Q: What does HSE give for Ga on Si's site next to Sn on Si's site in diamond cubic Si in Fd-3m (charge 0, spin 1/2, about C3v symmetry, nucleus: Si with 4 Si at 2.35 to 2.36 Å, 3.87 Å from the atom with the most spin, mean of 3 alike) (remark: probably depends on the cell's size; the isotropic part lacks core polarization)?
A: The eigenvalue of A(²⁹Si) closest to zero is -1.89 MHz, the ²⁹Si principal hyperfine coupling constant (intermediate in magnitude) is -2.26 MHz and the ²⁹Si principal hyperfine coupling constant of largest magnitude is -14.6 MHz.

Q: What does HSE give for substitutional Cr on the Si site in 4H-SiC (4H polytype, charge -1, spin 3/2, on the quasi-cubic site of Si, about Cs symmetry, nucleus: Si with 4 C at 1.85 to 1.91 Å, 3.12 Å from the atom with the most spin, mean of 2 alike) (remark: the isotropic part lacks core polarization)?
A: The eigenvalue of A(²⁹Si) closest to zero is -9.11 MHz, the ²⁹Si principal hyperfine coupling constant (intermediate in magnitude) is -9.39 MHz and the ²⁹Si principal hyperfine coupling constant of largest magnitude is -11.4 MHz.

Task: estimate the HSE result for substitutional Nb on the Si site in quartz (SiO2) in #154 (charge 0, spin 1/2, about C2 symmetry, nucleus: Si with 4 O at 1.60 to 1.62 Å, 3.22 Å from the atom with the most spin, mean of 2 alike) (remark: the isotropic part lacks core polarization).
Answer: eigenvalue of A(²⁹Si) closest to zero -14.7 MHz, ²⁹Si principal hyperfine coupling constant (intermediate in magnitude) -14.8 MHz and ²⁹Si principal hyperfine coupling constant of largest magnitude -18.2 MHz

Task: estimate the HSE result for substitutional Pt on the Si site in beta-Si3N4 in #176 (charge -3, spin 1/2, about C1 symmetry, nucleus: Si with 4 N at 1.66 to 1.77 Å, 3.26 Å from the atom with the most spin) (remark: the isotropic part lacks core polarization).
Answer: eigenvalue of A(²⁹Si) closest to zero 3.66 MHz, ²⁹Si principal hyperfine coupling constant (intermediate in magnitude) 7.67 MHz and ²⁹Si principal hyperfine coupling constant of largest magnitude 8.48 MHz